DFT results

C2GaZr3 [P63/mmc, no. 194], dilute Mo solute
functional: GGA-PBEsol
Zr-site substitutional solution enthalpy of Mo: -0.06 eV
E_sol(Mo_Zr) at the solubility limit: 0.05 eV
ΔV per Mo-for-Zr substitution: -8.8 Å3